barium nickel platinum oxide (Ba₂NiPtO₆) (P2₁/m) was studied in r²SCAN, where its calculated band gap equals 1.3 eV.
α-Ti₄Bi₂O₁₁ was studied in HSE, where its calculated band gap equals 3.6 eV. Experimentally, it has an optical gap of 3.24 eV (monoclinic, powder, UV-Vis diffuse reflectance).
cobalt nickel nitride (Co₂NiN) (C222₁) was studied in r²SCAN, where its calculated band gap equals 0.0 eV.
Within r²SCAN, CsLa12Zn6Ge5AsO13 (P21/m) is found to have a calculated band gap of 0.2 eV.
Within B3LYP, Li₃GeBO₅ (Pna2₁) is found to have a calculated band gap of 6.9 eV.
CsAlO2 (C2/c) was studied in HSE, where its calculated band gap equals 5.4 eV.
Within r²SCAN, niobium tin boride (Nb₂SnB₃) (Immm) is found to have a calculated band gap of 0.0 eV.
Within r2SCANh, WK₃AsSe₃ (Pnma) is found to have a calculated band gap of 2.0 eV.
Within HSE, barium niobium oxide (Ba₅Nb₃O₁₃) (P6₃/m) is found to have a calculated band gap of 3.5 eV.
Within HSE, Mg₃TeO₆ (R-3) is found to have a calculated band gap of 5.2 eV.
Within r²SCAN, aluminum titanium molybdenum nitride (Al₃TiMo₆N₁₂) (P312) is found to have a calculated band gap of 0.0 eV.
Within HSE, InAsS (P3m1) is found to have a calculated band gap of 0.2 eV.
gallium selenide (Ga₇Se₁₀) (R32) was studied in HSE, where its calculated band gap equals 2.6 eV.
AlAsO₄ (I4₁md) was studied in G0W0 with spin-orbit coupling, where its calculated band gap equals 3.8 eV.
Within HSE, Ba3Sr9Bi4I6Br6 (P4/mmm) is found to have a calculated band gap of 1.6 eV.
Within r²SCAN, barium titanium oxide (Ba₃Ti₂O₇) (I4/mmm) is found to have a calculated band gap of 2.3 eV.